Computed values

| formula | symmetry | case | experiment | functional | remark | result |
|---|---|---|---|---|---|---|
| ZrSeTe | Cm | - | - | rev-vdW-DF2 | - | electronic DOS in a window of about ±0.4 eV centered on the Fermi energy 0.246 states/eV per atom; configurational energy (P21/m ordering taken as zero) -4.946 meV/atom |
| V2SnO6 | P-31m | no spin | - | r2SCAN meta-GGA | - | electronic DOS in a window of about ±0.4 eV centered on the Fermi energy 0.697 states/eV per atom; ΔE with respect to the FM-initialized state 202.9 meV per V atom |
| Ag2MnGaSe4 | Fmm2 | - | - | r2SCAN meta-GGA | - | electronic DOS in a window of about ±0.4 eV centered on the Fermi energy 0.329 states/eV per atom; spin polarization near the Fermi level 68.72 %; highest spin moment of any atom 4.106 Bohr magnetons |
| Ru2CuAl6 | C2/c | -0.5% uniaxial strain along [010] | - | HSE06 hybrid DFT | - | electronic DOS in a window of about ±0.4 eV centered on the Fermi energy 0.382 states/eV per atom; strain energy 0.095 meV/atom; axial stress under uniaxial loading (tensile positive) -0.427 GPa |
| TaNb2Mo3 | I4/mmm | - | - | MVS | - | electronic DOS in a window of about ±0.4 eV centered on the Fermi energy 0.713 states/eV per atom |
| Sc2Fe2CSn2 | C2/m | spins ferromagnetic | - | DFT-LDA | - | electronic DOS in a window of about ±0.4 eV centered on the Fermi energy 0.801 states/eV per atom; spin polarization near the Fermi level -0.14 %; highest spin moment of any atom 1.817 Bohr magnetons |
| Nb16CuPt | Cmmm | +1.6% biaxial strain in the (010) plane | - | HSE06 hybrid DFT | - | electronic DOS in a window of about ±0.4 eV centered on the Fermi energy 0.781 states/eV per atom; strain energy 5.719 meV/atom; avg. in-plane stress (+ = tension) 3.087 GPa |
| Pt6HfGe4 | P-6m2 | - | - | WC | - | electronic DOS in a window of about ±0.4 eV centered on the Fermi energy 0.358 states/eV per atom |
| Nb3Ru5Ni4 | Pmmm | -3% biaxial strain in the (100) plane | - | MS-B86bl | - | electronic DOS in a window of about ±0.4 eV centered on the Fermi energy 0.757 states/eV per atom |
| ordered NbPtGe0.5Si0.5 | Pmc2_1 | - | - | DFT-LDA | - | electronic DOS in a window of about ±0.4 eV centered on the Fermi energy 0.586 states/eV per atom |
| Ti5SnSi2 | I4/mcm | - | - | HSE06 hybrid DFT | - | electronic DOS in a window of about ±0.4 eV centered on the Fermi energy 0.824 states/eV per atom |
| TaW3S4Se4 | Imm2 | -2.4% biaxial strain in the (010) plane | - | rVV10 | - | electronic DOS in a window of about ±0.4 eV centered on the Fermi energy 0.349 states/eV per atom; strain energy 17.27 meV/atom; avg. in-plane stress (+ = tension) -5.721 GPa |
| Ba4BiO6 | R-3c | +2.4% biaxial strain in the (10-10) plane | - | r²SCAN+D3(BJ)-ATM | - | electronic DOS in a window of about ±0.4 eV centered on the Fermi energy 0.235 states/eV per atom |
| Pb5Si4C3 | Pm | - | - | TM | - | electronic DOS in a window of about ±0.4 eV centered on the Fermi energy 0.283 states/eV per atom |
| MnPbSb2O8 | Cmmm | - | - | rMS-RPBEl | - | electronic DOS in a window of about ±0.4 eV centered on the Fermi energy 0.141 states/eV per atom; spin polarization near the Fermi level 9.45 %; highest spin moment of any atom 3.581 Bohr magnetons |
| Co4MnVS8 | R3m | - | - | DFT (PBEsol) | doubtful | electronic DOS in a window of about ±0.4 eV centered on the Fermi energy 0.733 states/eV per atom; spin polarization near the Fermi level 1.38 %; highest spin moment of any atom 0.998 Bohr magnetons |
| MnS2 | Fd-3m | on the lattice of TiS2 | unstrained MnS2 (pyrite, Pa-3): ordered moment 5 μB (for Mn) | DFT (PBEsol) | - | electronic DOS in a window of about ±0.4 eV centered on the Fermi energy 0.335 states/eV per atom; spin polarization near the Fermi level -17.37 %; highest spin moment of any atom 2.857 Bohr magnetons |
| MnCoPd2Ni8 | P-1 | +1.6% biaxial strain in the (001) plane | - | DFT (PBEsol) | doubtful | electronic DOS in a window of about ±0.4 eV centered on the Fermi energy 1.358 states/eV per atom |
| MoMnAs | P-43m | -0.75% uniaxial strain along [110] | - | DFT (PBEsol) | - | electronic DOS in a window of about ±0.4 eV centered on the Fermi energy 0.469 states/eV per atom; strain energy 0.507 meV/atom; axial stress under uniaxial loading (tensile positive) -1.455 GPa |
| Rh5Co7 | P3m1 | - | - | DFT-LDA | - | electronic DOS in a window of about ±0.4 eV centered on the Fermi energy 1.232 states/eV per atom; spin polarization near the Fermi level -10.13 %; highest spin moment of any atom 1.881 Bohr magnetons |
| C16H8Br8GaS4Se8 | C2/c | -0.5% uniaxial strain along [001] | - | r²SCAN+D3(BJ) | - | electronic DOS in a window of about ±0.4 eV centered on the Fermi energy 0.069 states/eV per atom |
| W2CrTe4Se2 | P3m1 | spins ferromagnetic | - | r²SCAN+rVV10 | - | electronic DOS in a window of about ±0.4 eV centered on the Fermi energy 0.367 states/eV per atom; spin polarization near the Fermi level 38.38 %; highest spin moment of any atom 2.839 Bohr magnetons |
| LiBa2PtO6 | I4/mmm | - | - | MVS | - | electronic DOS in a window of about ±0.4 eV centered on the Fermi energy 0.779 states/eV per atom |
| VGe2 | Pnma | - | - | DFT (PBEsol) | - | electronic DOS in a window of about ±0.4 eV centered on the Fermi energy 0.714 states/eV per atom |